First-principles data

Sc2Se3 (Fddd) was studied in HSE, where its heat of formation equals -1.97 eV/atom.
SrPd4Bi2 (P42/mnm) was studied in optB88-vdW (remark: doubtful: it includes the strain energy of another functional's geometry), where its heat of formation equals -0.31 eV/atom.
Within PET-OMAD-S (machine-learned potential), Ge7C (P-43m) is found to have a heat of formation of 0.26 eV/atom.
Within MACE-MPA-0+D3(BJ) (machine-learned potential), enargite-type Cu3PS4 is found to have a heat of formation of -0.35 eV/atom.
Within r²SCAN, Ti2Ru3Ni2Al3 (C2/m) is found to have a heat of formation of -0.75 eV/atom.
Within GGA-PBEsol, YPd3Ga4 (P4/mmm) is found to have a heat of formation of -0.63 eV/atom.
Y4CS3 (I4/mmm) was studied in DFT-LDA (remark: doubtful: it includes the strain energy of another functional's geometry), where its heat of formation equals -1.85 eV/atom.
Within HSE, Pd2SnPbF12 (R-3m) is found to have a heat of formation of -1.73 eV/atom.
SrNi4O8 (R-3m) was studied in mBEEF (remark: doubtful: it includes the strain energy of another functional's geometry), where its heat of formation equals -1.42 eV/atom.
BaSr2CaMg4Co4Ga8 (I4/mmm) was studied in HSE (remark: doubtful: it includes the strain energy of another functional's geometry), where its heat of formation equals -0.16 eV/atom.
Ta2O5 (Pbam) was studied in r²SCAN, where its heat of formation equals -3.00 eV/atom. In the lab, Ta2O5 (phase not stated) shows a formation enthalpy of -2100 kJ/mol (298 K).
Within MACE-MPA-0 (machine-learned potential), Pb2SSe (Pmn21) is found to have a heat of formation of -0.56 eV/atom.